DFT results

According to HSE06 at r2SCAN's lattice, substitutional P on the Al site in corundum (Al2O3) (charge state +2, C3 symmetry) has an interatomic distance d_P–O from the defect P, averaged over 3 adjacent O atoms of 1.685 angstrom.
At the RPBE at r2SCAN's lattice level, substitutional P on the Si site in hafnon (HfSiO4) (q = -1, point group Cs) shows an interatomic distance d_P–O from the defect P, averaged over 3 adjacent O atoms of 1.594 angstrom.
According to PBEsol at r2SCAN's lattice, C on O's site next to P on Si's site in α-quartz SiO2 [P3221] (charge +1, C1 symmetry) has an interatomic distance d_P–O from the defect P, averaged over 3 adjacent O atoms of 1.549 angstrom and a length of the defect's C-P bond of 1.712 angstrom.
At the RPBE at r2SCAN's lattice level, substitutional P on the Hf site in baddeleyite-type HfO2 (charge state -1, C1 symmetry) shows an interatomic distance d_P–O from the defect P, averaged over 3 adjacent O atoms of 1.689 angstrom.